| formula | system | functional | remark | result |
|---|---|---|---|---|
| AlCl₃ on beta-Si₃N₄ (10-10) having 4.5 NH₂/nm² plus 4.5 NH/nm² | not dissociated, surface concentration 0.76E14 cm-2 | CCSD(T)-corrected RPA+rSE//r2SCAN+rVV10 | not checked against measurements; counts from the monomer, though the vapour can be largely dimers | electronic adsorption energy ΔE_ads, exothermic negative -2.57 eV |
| TiI₄/C54-TiSi₂(111) (Si termination, Cl precoverage 10.3 nm⁻²) | cell cross-section 1.36 nm^2 | r2SCAN+rVV10//rev-vdW-DF2 | the same calculation in rev-vdW-DF2 missed its lab check on clean surfaces; the surface itself rearranges; the layer rearranges into a lower form than its reference; it may split as it lands; the layer has a lower arrangement that the search missed; may include a further rebuilding of the surface | adsorbate binding energy (negative = attractive) -0.61 eV |
| H2O adsorbed on fluorinated MgO(111), with 13.1 bridging F per nm² | not dissociated, surface concentration 1.09E14 cm-2 | ωB97M-V//r2SCAN+rVV10 | not checked against measurements | electronic adsorption energy ΔE_ads, exothermic negative -0.12 eV |
| SiMe3(OMe) adsorbed on hydroxylated monoclinic HfO2(-111), with 2.3 terminal OH and 2.3 bridging OH per nm² | coverage 0.76 per nm², intact | RPA@PBEsol//r2SCAN+rVV10 | not checked against measurements; at best metastable, as a reacted form is lower in r2SCAN+rVV10 | electronic adsorption energy ΔE_ads, exothermic negative -1.13 eV |
| AlMe3 adsorbed on bare wurtzite ZnO(10-10) | coverage 0.75 per nm², intact | r2SCAN+rVV10 | not checked against measurements; counts from the monomer, though the vapour can be largely dimers; at best metastable, as a reacted form is lower in r2SCAN+rVV10 | electronic adsorption energy ΔE_ads, exothermic negative -2.49 eV |
| SiMe3(OMe) adsorbed on α-cristobalite SiO2(101) with 4.9 single silanols per nm² | not dissociated, surface concentration 0.61E14 cm-2 | RPA@PBEsol//r2SCAN+rVV10 | not checked against measurements | electronic adsorption energy ΔE_ads, exothermic negative -0.67 eV |
| PF₃* on Co/Si-terminated CoSi₂(110) | - | RPBE//rev-vdW-DF2 | the same calculation in rev-vdW-DF2 missed its lab check | adsorbate binding energy (negative = attractive) -0.94 eV; E_f [HF(g)/PH₃(g)/H₂(g) reference] -1.95 eV |
| C₂H₂ on Si(100)-(2×1) with each dimer atom capped by a single Cl | not dissociated, surface concentration 0.85E14 cm-2 | r2SCAN+rVV10 | not checked against measurements; at best metastable, as a reacted form is lower in r2SCAN+rVV10 | electronic adsorption energy ΔE_ads, exothermic negative -0.15 eV |
| atomic I adsorbed on Ni/Si-terminated NiSi(111) | - | r2SCAN+rVV10//rev-vdW-DF2 | the same calculation in rev-vdW-DF2 missed its lab check | adsorbate binding energy (negative = attractive) -2.91 eV; reaction energy of formation from gaseous HI and gaseous H₂ -1.82 eV |
| CH2CHNH2 adsorbed on Al/Ni-terminated NiAl(110) | - | r2SCAN+rVV10//rev-vdW-DF2 | the same calculation in rev-vdW-DF2 missed its lab check | adsorbate binding energy (negative = attractive) -1.10 eV; E_f [CH₄(g)/NH₃(g)/H₂(g) reference] 2.04 eV |
| octafluorocyclobutane adsorbed on Si0.5Ge0.5(100)-(2×1), with one Cl on each dimer atom | not dissociated, surface concentration 0.82E14 cm-2 | rev-vdW-DF2//r2SCAN+rVV10 | not checked against measurements; one random arrangement of the alloy | electronic adsorption energy ΔE_ads, exothermic negative -0.19 eV |
| TiF₄ on the bare ruthenium (0001) surface | not dissociated, surface concentration 0.99E14 cm-2 | r2SCAN+rVV10 | this method missed its lab check | electronic adsorption energy ΔE_ads, exothermic negative -1.34 eV |
| CH3CCH adsorbed on Ni(111) | - | r2SCAN+rVV10//rev-vdW-DF2 | the same calculation in rev-vdW-DF2 missed its lab check | adsorbate binding energy (negative = attractive) -2.86 eV; reaction energy of formation from gaseous CH₄ and gaseous H₂ 2.45 eV |
| Al(N(CH₃)₂)3 on Al-terminated RuAl(100) | - | r2SCAN+rVV10//rev-vdW-DF2 | the same calculation in rev-vdW-DF2 missed its lab check | adsorbate binding energy (negative = attractive) -3.12 eV; ΔE_form (ref. Al(s), CH₄(g), NH₃(g), H₂(g)) 2.61 eV |
| SiH2Me2 adsorbed on hydroxylated α-Al2O3(0001), with 15.3 bridging OH per nm² | coverage 0.73 per nm², intact | ωB97M-V//r2SCAN+rVV10 | not checked against measurements | electronic adsorption energy ΔE_ads, exothermic negative -0.44 eV |
| SiMe3(OEt) adsorbed on bare α-MoO3(010) | not dissociated, surface concentration 0.77E14 cm-2 | rev-vdW-DF2//r2SCAN+rVV10 | not checked against measurements; the gap nearly closes, so it's sensitive to the cell and method; at best metastable, as a reacted form is lower in r2SCAN+rVV10 | electronic adsorption energy ΔE_ads, exothermic negative -0.31 eV |